First-principles data

Sn5Ge4Si3 (Cm, No. 8) by DFT-r2SCAN => lowest optical phonon at the zone centre (negative if imaginary) 30.39 cm⁻¹
MgSi2O5 (Cmcm, No. 63) by PET-MAD-S 1.6 (machine-learned potential) => shear modulus (Hill average) 99.55 GPa, Young's modulus (Hill average) 253.5 GPa, Poisson's ratio (Hill average) 0.274, longitudinal speed of sound in a polycrystal 9.535 km/s, transverse speed of sound in a polycrystal 5.324 km/s, elastic Debye temperature 833.7 K
InGa2AsSb2 (P3m1, No. 156) by MACE-MPA-0 (machine-learned potential) => volume 30.0 Å³ per atom
Ni6SiAs (P4/mmm, No. 123) by PBEsol+DMFT => largest lasting moment of a d shell in the paramagnet 0.077 μB, largest instantaneous moment of a d shell 1.009 μB, mass enhancement of the quasiparticles 1.409
BaPbF6 (R-3), +6.75% shear strain between [1-100] and [0001] by BLYP => calculated band gap 3.41 eV
K2BiOF5 (I4mm) by DFT-r2SCAN (remark: without LO-TO splitting) => highest zone-center phonon frequency 686 cm⁻¹
Au2Ga2TeSe3 (C2, No. 5) by DFT-PBEsol => highest zone-centre vibration of the computed cell 232.3 cm⁻¹
La3ZnAl3Si2 (P-62m, No. 189) by DFT-PBEsol => elastic constant C33 130.1 GPa, elastic constant C44 69.98 GPa, Poisson's ratio (Hill average) 0.281, longitudinal speed of sound in a polycrystal 4.927 km/s, transverse speed of sound in a polycrystal 2.718 km/s, elastic Debye temperature 323.2 K
W4Al3 (I4/mmm) by DFT-HSE06 => density of states within about 0.2 eV of the Fermi level 0.363 states/eV per atom
In2Ga2PAs3 (P3m1, No. 156) by DFT (LDA) => volume 24.1 Å³ per atom
ScTiB4 (P6/mmm) by r²SCAN+SOC => volume 9.2 Å³ per atom
SiTe (silicon monotelluride) (P6_3/mmc, No. 194) by rSCAN => density of states within about 0.2 eV of the Fermi level 0.324 states/eV per atom, mean Fermi velocity 7.280 10⁵ m/s
YCu2Ag2Zn2 (Imm2) by PET-OMat-S (machine-learned potential) => bulk modulus 92 GPa
S (sulphur) (P3_221, No. 154) by PET-OMat-S+D3(BJ) (machine-learned potential) (remark: doubtful: it relaxed to a cell whose proportions differ from the given one's by over 8%; without LO-TO splitting) => highest zone-center phonon frequency 492 cm⁻¹ [lab value: S (orthorhombic (rhombic), Fddd): highest zone-centre phonon 473 cm⁻¹ (polycrystal, 300 K, Raman-active Ag internal mode, Raman scattering)]
BaCd2C3N6 (C2/m, No. 12) by DFT-r2SCAN => mean electron effective mass 0.68 electron masses
FeRh2In (P4/mmm, No. 123), under 3 GPa pressure by DFT-PBEsol (remark: without LO-TO splitting) => highest zone-center phonon frequency 233 cm⁻¹
TiAu3 (Pm-3m, No. 221) by DFT-PBEsol => net magnetic moment 0.43 μB per atom
HfTiSi (Ima2, No. 46) by DFT-HSE06 (remark: without LO-TO splitting) => highest zone-center phonon frequency 400 cm⁻¹
CaIn2PbBr6 (R3, No. 146), uniaxial [0001] strain of -1.5% by sX-LDA => calculated band gap 3.33 eV
BaRa2PbF8 (P4/mmm) by SCAN => hole mass (harmonic mean over directions) 3.858 m_e
HgBe4S5 (I-4m2, No. 119), under uniaxial strain of -3% in the [110] direction, other dimensions fixed by GAM => mean electronic relative permittivity 5.719, long-wavelength refractive index (mean over directions) 2.392
BaSrICl3 (R3m, No. 160) by DFT (LDA) => mean electronic relative permittivity 3.159, long-wavelength refractive index (mean over directions) 1.777, birefringence (extraordinary less ordinary index) -0.010
MgTiAgIn (P4mm, No. 99) by DFT-r2SCAN => resistivity times mean free path, ρλ (in the basal plane) 14.07 10⁻¹⁶ Ω m², resistivity times mean free path, ρλ (along c) 12.71 10⁻¹⁶ Ω m²
TiNi5 (Cmmm, No. 65) by DFT-PBEsol => formation energy -0.32 eV per atom
NbAu2 (Cmcm, No. 63) by DFT (LDA) => calculated band gap 0.00 eV
SbGa3NAs3 (Pm, No. 6) by MACE-MPA-0 (machine-learned potential) (remark: doubtful: it relaxed to a cell whose proportions differ from the given one's by over 8%) => shear modulus (Hill average) 16.15 GPa, Young's modulus (Hill average) 43.80 GPa, Poisson's ratio (Hill average) 0.356, longitudinal speed of sound in a polycrystal 3.670 km/s, transverse speed of sound in a polycrystal 1.736 km/s, elastic Debye temperature 207.3 K
Ti3WC3N (R3m, No. 160) by DFT-PBEsol => volume 9.8 Å³ per atom
TaW3 (P4/nmm) by DFT (LDA) => density of states within about 0.2 eV of the Fermi level 0.307 states/eV per atom
RbAsS2 (Cc), +2% biaxial strain in the (010) plane, other dimensions held by DFT-HSE06 => calculated smallest direct gap 2.855 eV
F (fluorine) (I4/m, No. 87), under 1 GPa pressure by r²SCAN+D3(BJ) (remark: without LO-TO splitting) => highest zone-center phonon frequency 1029 cm⁻¹
PtZn2Ga (P4/mmm, No. 123) by DFT-HSE06 (remark: without LO-TO splitting) => highest zone-center phonon frequency 233 cm⁻¹
TiPH (F-43m, No. 216) by MACE-MPA-0 (machine-learned potential) => volume 14.1 Å³ per atom